Simulation summary

When MgRu2Sc3 in P4/mmm is calculated with r²SCAN, the density is 5.30 g/cm³, the energy above competing phases is -7 meV/atom, the cohesive energy is 4.88 eV/atom and the states at Fermi level is 0.60 per eV per atom.

When the (01-12) surface of NiRh3Sr2 in R-3m is calculated with r²SCAN (remark: on (01−12), with the saddle 0.88 eV below the gas), the barrier to splitting gaseous H2O in r2SCAN is 0.00 eV.

We ran r²SCAN on Bi16Zr7SiO40 in Cm and found that its density is 9.13 g/cm³, its energy above competing phases is 107 meV/atom and its cohesive energy is 5.12 eV/atom.

When the (001) surface of Dy3Ga8Ni3 in Immm is calculated with BEEF-vdW, on RPBE's structures, the adsorption energy of H by BEEF-vdW is -0.17 eV, the adsorption energy of CO by BEEF-vdW is -1.11 eV and the adsorption energy of H less that of CO by BEEF-vdW is 0.95 eV.